## RuCr [Cmmm]
DFT-r2SCAN results
plasma frequency: 2.51 eV
rms Fermi velocity: 2.00 ×10⁵ m/s
resistivity times mean free path: 17.9 ×10⁻¹⁶ Ω m²
lowest plasma frequency: 2.40 eV
highest plasma frequency: 2.67 eV
resistivity times mean free path along best axis: 15.6 ×10⁻¹⁶ Ω m²

## Zr3PoCl7 [P1]
DFT-HSE06 results
calculated band gap: 1.17 eV

## Zr5ZnGe3 [P63/mcm]
DFT-r2SCAN results
states at the Fermi level per eV per atom of its element (Zr 4d): 0.95
states at the Fermi level per eV per atom of its element (Zn 3d): 0.013
states at the Fermi level per eV per atom of its element (Ge 4s): 0.011
states at the Fermi level per eV per atom of its element (Ge 4p): 0.14

## Cu<sub>3</sub>Y<sub>5</sub> [P-1]
DFT-r2SCAN results
plasma frequency: 1.51 eV
rms Fermi velocity: 1.49 ×10⁵ m/s
resistivity times mean free path: 35.1 ×10⁻¹⁶ Ω m²
lowest plasma frequency: 1.36 eV
highest plasma frequency: 1.68 eV
resistivity times mean free path along best axis: 29.2 ×10⁻¹⁶ Ω m²

## MnTlKCl<sub>4</sub> [P2<sub>1</sub>/m]
r²SCAN+U+rVV10 results
electron mass (at 5° from [101]): 0.80 m_e
electron mass (at 16° from [10−1]): 1.3 m_e
electron mass (along b): 2.5 m_e

## InAuF<sub>6</sub> [P4<sub>1</sub>2<sub>1</sub>2]
DFT-r2SCAN results
formation energy: -1.98 eV per atom

## PtLa<sub>2</sub>Si [P2<sub>1</sub>/m]
DFT-r2SCAN results
mean Bader basin volume (La): 23.7 Å³
mean Bader basin volume (Pt): 29.9 Å³
mean Bader basin volume (Si): 27.0 Å³

## Pt2ZnGa3 [Pmc21]
DFT-r2SCAN results
electrons per atom (filled shells, Pt 5d): 9.0
band centre from the Fermi level (filled shells, Pt 5d): -4.23 eV
electrons per atom (filled shells, Zn 3d): 10
band centre from the Fermi level (filled shells, Zn 3d): -7.76 eV
electrons per atom (filled shells, Ga 4s): 1.1
band centre from the Fermi level (filled shells, Ga 4s): -7.28 eV

## Sn<sub>2</sub>PdAgF<sub>11</sub> [C2/m]
r²SCAN shifted to the HSE06 gap results
calculated onset above band gap: 0.10 eV
onset of direct absorption at 10 per μm: 4.37 eV
direct absorption at 589 nm: 0.00 per μm
efficiency of an ideal solar cell 0.5 μm thick by direct absorption: 9.1 %

## Ba2Pd6ZnP [R-3m]
DFT-r2SCAN results
states at the Fermi level: 0.74 per eV per atom

## Fe<sub>8</sub>Ge<sub>2</sub>B<sub>3</sub> [Pmmn]
DFT-r2SCAN results
elastic constant (C44): 88.6 GPa
elastic constant (C55): 119 GPa
elastic constant (C66): 126 GPa

## AuNb<sub>2</sub>Hf<sub>2</sub> [I4/mmm]
DFT-r2SCAN results
elastic constant (C11): 234 GPa
elastic constant (C12): 114 GPa
elastic constant (C13): 121 GPa
elastic constant (C33): 199 GPa
elastic constant (C44): 57.6 GPa
elastic constant (C66): 59.1 GPa

## CrAlIn<sub>2</sub>Te<sub>6</sub> [C2/c]
r²SCAN+rVV10 results
mean Bader charge (In): 0.83 e
mean Bader charge (Al): 1.95 e
mean Bader charge (Cr): 1.03 e
mean Bader charge (Te): -0.77 e

## ZnKRb<sub>2</sub>F<sub>6</sub> [I4/m]
DFT-r2SCAN results
permittivity at 633 nm (ε1): 2.0
permittivity at 633 nm (ε2): 0.09

## Rb5H4Cl [Immm]
r²SCAN+rVV10 results
volume: 28.7 Å³ per atom

## C<sub>6</sub>H<sub>4</sub>O<sub>2</sub>NI [P2<sub>1</sub>]
r²SCAN with spin–orbit coupling results
valence spin splitting: 88 meV
valence spin splitting coefficient α: 0.45 eV Å
conduction spin splitting: 0.00 meV
conduction spin splitting coefficient α: 0.06 eV Å

## VBaNa<sub>2</sub>Se<sub>4</sub> [I-42m]
r²SCAN+rVV10 results
plasma frequency: 0.65 eV
rms Fermi velocity: 1.49 ×10⁵ m/s
resistivity times mean free path: 182 ×10⁻¹⁶ Ω m²
lowest plasma frequency: 0.59 eV
highest plasma frequency: 0.75 eV
resistivity times mean free path along best axis: 136 ×10⁻¹⁶ Ω m²

## Cd<sub>2</sub>MgS<sub>3</sub> [Cmc2<sub>1</sub>]
DFT-r2SCAN results
mean Bader basin volume (Mg): 6.4 Å³
mean Bader basin volume (Cd): 20.5 Å³
mean Bader basin volume (S): 33.1 Å³

## RuMn<sub>4</sub>Ta [F-43m]
DFT-r2SCAN results
electrons per atom (filled shells, Ta 5d): 4.1
band centre from the Fermi level (filled shells, Ta 5d): -2.50 eV
electrons per atom (filled shells, Mn 3d): 5.7
band centre from the Fermi level (filled shells, Mn 3d): -2.87 eV
electrons per atom (filled shells, Ru 4d): 7.4
band centre from the Fermi level (filled shells, Ru 4d): -2.55 eV

## C<sub>6</sub>H<sub>10</sub>Cl<sub>4</sub>CuN<sub>8</sub> [P2<sub>1</sub>/c]
r²SCAN+rVV10 results
electrons per atom (filled shells, Cu 3d): 9.3
band centre from the valence band top (filled shells, Cu 3d): -2.35 eV
electrons per atom (filled shells, C 2p): 2.6
band centre from the valence band top (filled shells, C 2p): -6.02 eV
electrons per atom (filled shells, N 2p): 2.9
band centre from the valence band top (filled shells, N 2p): -5.01 eV

## CrBiO<sub>4</sub>Cl [C2/m]
DFT-r2SCAN results
formation energy: -1.59 eV per atom

## PtFeLiO<sub>4</sub> [Imma]
r²SCAN+U results
bulk modulus: 121 GPa

## RhNiCoNb [Pmmm]
DFT-r2SCAN results
electrons per atom (filled shells, Rh 4d): 8.3
band centre from the Fermi level (filled shells, Rh 4d): -3.56 eV

## α-V<sub>3</sub>S
DFT-r2SCAN results
resistivity times mean free path along worst axis: 26.9 ×10⁻¹⁶ Ω m²

## Ba3Ta2Se9 [P21/c]
r²SCAN+rVV10 shifted to the HSE06 gap results
refractive index at long wavelengths: 2.87
electronic permittivity: 8.24
refractive index at 589 nm: 3.58
birefringence at long wavelengths: 0.368
birefringence at 589 nm: 0.754
onset of direct absorption at 1 per μm: 2.02 eV

## Ti<sub>2</sub>LaBaO<sub>6</sub> [P4/mmm]
r²SCAN+U results
reflectance (450 nm): 12 %
reflectance (550 nm): 11 %
reflectance (633 nm): 9 %
reflectance (650 nm): 8 %

## Ir<sub>8</sub>Ni<sub>2</sub>Co [C2/m]
DFT-r2SCAN results
sizes of spin moments (with spin-orbit coupling, Co): 1.93 μB
sizes of spin moments (with spin-orbit coupling, Ni): 0.49 μB

## RhNi<sub>2</sub>B [Cmcm]
DFT-r2SCAN results
formation energy: -0.22 eV per atom

## BaCrSeO6 [C2]
r²SCAN shifted to the HSE06 gap results
refractive index at long wavelengths: 1.97
electronic permittivity: 3.90
refractive index at 589 nm: 2.03
birefringence at long wavelengths: 0.165
birefringence at 589 nm: 0.202
Abbe number: 18

## Rb2TiSeS2 [P-1]
r²SCAN+rVV10 shifted to the HSE06 gap results
refractive index at 589 nm (at 11° from a): 2.01
refractive index at 589 nm (at 44° from c): 2.26
refractive index at 589 nm (at 44° from b): 2.31

## AlTiZr [Cmcm]
DFT-r2SCAN results
electrons per atom (filled shells, Zr 4d): 3.2
band centre from the Fermi level (filled shells, Zr 4d): -1.68 eV
electrons per atom (filled shells, Ti 3d): 2.9
band centre from the Fermi level (filled shells, Ti 3d): -1.19 eV
electrons per atom (filled shells, Al 3p): 2.4
band centre from the Fermi level (filled shells, Al 3p): -2.27 eV

## C<sub>8</sub>H<sub>16</sub>N<sub>2</sub>O<sub>8</sub>S<sub>2</sub> [P-1]
r²SCAN with spin–orbit coupling results
valence spin splitting: 0.00 meV
valence spin splitting coefficient α: 0.00 eV Å
conduction spin splitting: 0.00 meV
conduction spin splitting coefficient α: 0.00 eV Å